First-principles data

Task: estimate the r2SCAN on r2SCAN+rVV10 geometries result for a free-standing (0001) film of 6 cation layers cut from hexagonal (P-3m1) La2O3 (indexed on a 3.9 × 3.9 × 6.1 Å cell, 2×2 cell, bare, doped with 1 Sc for La per 53 Å² cell, dopants in the outermost cation layer) (remark: not checked against measurements; includes a lasting rearrangement of the host).
Answer: solution energy (taking up bixbyite Sc2O3 and giving off hexagonal La2O3) 1.103 eV per Sc and change on doping in the vacuum-level step (face near the dopants minus far face) -1.62 eV

Q: What does LDA on r2SCAN+rVV10 geometries give for a slab model of the orthorhombic Pca21 ZrO2 (001) surface (free-standing, 6 cation layers) (1×2 slab, polar c axis, OH⁻ and H⁺ adsorbed on the positive and negative faces respectively (2 each), 2 Sc-for-Zr substitution and 1 O vacancy, counts per 53 Å² cell, dopants mid-slab) (remark: not checked against measurements; the doped film is only metastable; includes a lasting rearrangement of the host; includes a rearrangement of a face)?
A: The solution energy (taking up bixbyite Sc2O3 and giving off monoclinic ZrO2) is 0.222 eV per Sc.

Q: What does LDA on r2SCAN+rVV10 geometries give for a slab model of the orthorhombic Pca21 Hf0.5Zr0.5O2 (001) surface (free-standing, 6 cation layers) (P along c, Hf and Zr in alternate planes, 1×2 periodicity, 2 OH⁻ on the positive polar surface and 2 H⁺ on the negative polar surface, doping 2 Sc_Hf and 1 V_O per 53 Å², dopant sites in the central layers) (remark: not checked against measurements; includes a rearrangement of a face)?
A: The solution energy (taking up bixbyite Sc2O3 and giving off monoclinic HfO2) is 0.212 eV per Sc.